| crystal | symmetry | system | functional | remark | result |
|---|---|---|---|---|---|
| (010)-oriented P2RuW surface | Pmn21 | 17.4 Å film | DFT-PBEsol | - | average distance from each atom to its closest neighbor 2.414 angstrom; slab thickness d between the centres of the outermost atoms 16.11 angstrom; shortest interatomic distance 2.382 angstrom |
| (11-20)-oriented CuPt-ordered AlInP2 surface | - | 4.0 Å film | DFT-PBE | doubtful: it includes the strain energy of another functional's geometry | surface energy 0.57 J/m2 |
| CuTe2Cl | P21/c | sheet, 1 layer | DFT (LDA) | - | calculated minimum direct band gap 1.061 eV |
| t-barium tetrafluorostannate | - | ultrathin sheet, 2 layers | PBE+D3(BJ) | - | energy of cleavage 0.27 J/m2 |
| Si4TiZr | Pmmn | - | DFT (LDA) | - | D(E) averaged from about 0.4 eV below to about 0.4 eV above EF 0.263 states/eV per atom |
| Cd4SeTe3 | P-43m | - | DFT-PBEsol | - | enthalpy of formation -0.41 eV per atom |
| Li3PS2Se2 | Fmm2 | - | DFT (LDA) | - | isotropic aggregate VP 4.152 km s⁻¹; polycrystalline transverse sound velocity 1.953 km s⁻¹; ΘD (elastic) 242.0 K |
| (110)-oriented half-Heusler MnPtSb surface | - | 4.3 Å film | DFT-PBE | doubtful: it includes the strain energy of another functional's geometry | surface energy 0.99 J/m2 |
| C54-titanium disilicide | - | neutral Ti vacancy defect (VTi), under +2.4% of biaxial strain in the (001) plane, 36-atom cell, Si-rich | SevenNet-l3i5 (machine-learned potential) | - | ΔEf 1.72 eV |
| InGaNSb | P3m1 | - | DFT-PBEsol | - | cell volume per atom 21.4 Å3/atom |
| Hf2S8SnTi | Pm | ultrathin sheet, 1 layer | DFT (LDA) | - | ionization potential 6.51 eV |
| In2SeTe | R3m | ultrathin sheet, 1 layer | MACE-MPA-0+D3(BJ) (machine-learned potential) | - | energy of cleavage 0.31 J/m2 |